Task: estimate the vdW-DF-C09 result for the (001) facet of monoclinic BiGaO$_3$ (space group P2$_1$/c) (3.8-Å-thick slab) (remark: doubtful: it includes the strain energy of another functional's geometry).
Answer: surface energy 0.66 J/m2